First-principles data

r2SCAN+rVV10 run on orthorhombic (ClO2)IrF6 (space group Pmmn, no. 59) finished: calculated lowest direct bandgap = 0.42 eV
DFT-HSE06 run on rhombohedral Rb3CuS2 (space group R-3c, no. 167) finished: calculated lowest direct bandgap = 3.12 eV
r2SCAN+rVV10 run on trigonal PbS2 (space group P-3m1, no. 164) finished: calculated lowest direct bandgap = 0.54 eV
PBE0 run on rhombohedral Rb2HfF6 (space group R-3, no. 148) finished: calculated lowest direct bandgap = 9.17 eV, calculated density = 2.88 g cm⁻³, energy relative to the most stable decomposition products = 11 meV/atom
DFT-HSE06 run on monoclinic Pb2Cl3F (space group C2, no. 5) finished: calculated lowest direct bandgap = 4.83 eV, calculated density = 5.33 g cm⁻³
DFT-HSE06 run on trigonal LiY2CuSe4 (space group P3m1, no. 156) finished: calculated lowest direct bandgap = 2.75 eV
HSEsol run on tetragonal Tl2CdF4 (space group I4/mmm, no. 139) finished: calculated lowest direct bandgap = 4.32 eV, calculated density = 7.82 g cm⁻³, energy relative to the most stable decomposition products = 18 meV/atom
DFT-HSE06 run on half-Heusler TiCoSb finished: calculated lowest direct bandgap = 2.40 eV
DFT-HSE06 run on RbInSn2Te6 (space group P1) finished: calculated lowest direct bandgap = 1.72 eV
DFT-HSE06 run on cubic Ag3TaS4 (space group I-43m, no. 217) finished: calculated lowest direct bandgap = 2.51 eV
rev-vdW-DF2 run on SiICl (space group P-1) finished: calculated lowest direct bandgap = 0.88 eV
DFT-HSE06 run on cubic ordered K0.5Na0.5F (space group Fd-3m, no. 227) finished: calculated lowest direct bandgap = 8.33 eV